Calculated properties

- GdLuO3 [Pnma]: r2SCAN magnetic moment 0.00 μB/atom
- Li5UO5 [C2/m]: r²SCAN+U magnetic moment 0.00 μB/atom
- Br$_{4}$Cs$_{2}$I$_{2}$Np [I4/mmm, tetragonal]: r²SCAN+rVV10 magnetic moment 0.33 μB/atom
- Br$_{8}$Fe$_{2}$PdTl [Cm, monoclinic]: r²SCAN+U+rVV10 magnetic moment 0.58 μB/atom
- Fe$_{3}$Nb$_{2}$Ni [R$\bar{3}$m, rhombohedral]: r2SCAN magnetic moment 0.00 μB/atom
- La$_{4}$Pt [I4/m, tetragonal]: r2SCAN magnetic moment 0.00 μB/atom
- LiPaVO5 [C2/c]: r2SCAN magnetic moment 0.12 μB/atom
- AgCo$_{3}$La$_{6}$ [P2$_{1}$/m, monoclinic]: r2SCAN magnetic moment 0.00 μB/atom
- Hf2RuAl3 [P63/mmc]: r2SCAN magnetic moment 0.07 μB/atom
- Na$_{3}$NiO$_{6}$Sc$_{2}$ [C2/m, monoclinic]: r²SCAN+U magnetic moment 0.00 μB/atom
- Fr6Co2O5 [Cm]: r²SCAN+U+rVV10 magnetic moment 0.00 μB/atom
- Fe$_{2}$Sn$_{3}$ [P$\bar{4}$c2, tetragonal]: r2SCAN magnetic moment 0.00 μB/atom
- MnScSi$_{2}$Zr [C2/m, monoclinic]: r2SCAN magnetic moment 0.00 μB/atom
- La3ZnGe3 [Imm2]: r2SCAN magnetic moment 0.00 μB/atom
- ClHIPu [R3m, rhombohedral]: r²SCAN+rVV10 magnetic moment 0.00 μB/atom
- Cl$_{8}$Na$_{5}$Ti [Cmmm, orthorhombic]: r²SCAN+U+rVV10 magnetic moment 0.07 μB/atom
- Cl$_{6}$CsHgRu [P312, trigonal]: r²SCAN+rVV10 magnetic moment 0.00 μB/atom
- NiPd(NH$_{3}$)$_{4}$(C$_{2}$O$_{4}$)$_{2}$·4H$_{2}$O [I222, orthorhombic]: r²SCAN+U+rVV10 magnetic moment 0.05 μB/atom
- Cs2NpBr5Cl [I4mm]: r²SCAN+U magnetic moment 0.00 μB/atom
- Pd$_{2}$Pt$_{5}$Rh$_{5}$ [C2/m, monoclinic]: r2SCAN magnetic moment 0.57 μB/atom
- CrIrLaO$_{6}$ [P$\bar{3}$1c, trigonal]: r²SCAN+U magnetic moment 0.00 μB/atom
- O$_{6}$U$_{2}$Y [Imm2, orthorhombic]: r²SCAN+U magnetic moment 0.00 μB/atom
- C$_{2}$FeKO$_{6}$ [R$\bar{3}$, rhombohedral]: r²SCAN+U magnetic moment 0.00 μB/atom
- CoNbPt$_{2}$ [Pmmn, orthorhombic]: r2SCAN magnetic moment 0.00 μB/atom